* Pb3Po2Br2 in C2/m, No. 12: r2SCAN+rVV10 n-type DOS effective mass 0.40 m0, effective density of states for electrons at T = 300 K 6.4e+18 cm⁻³, energy offset of the second conduction band from the first 0.57 eV, hole eff. mass 0.21 m0, mh* (DOS) 0.40 m0, hole effective density of states (Nv) at 300 K 6.3e+18 cm⁻³
* Sc3Zr3PdTe2 in P-62m: r2SCAN meta-GGA interband imaginary permittivity ε″ at 3 eV 11, interband imaginary permittivity ε″ at 5 eV 7.1
* C5H5Cs in Pnma, No. 62: r2SCAN+rVV10 shifted to the HSE06 gap long-wavelength limit of the optical refractive index n∞ 1.76, high-frequency dielectric constant 3.09, refractive index n (λ = 589 nm) 1.80, birefringence in the long-wavelength limit 0.107, birefringence at a wavelength of 589 nm 0.118, Abbe number 28
* YTi4Rh5 in P4/mmm, No. 123: r2SCAN meta-GGA maximum ρλ over the transport axes 71.1 ×10⁻¹⁶ Ω m²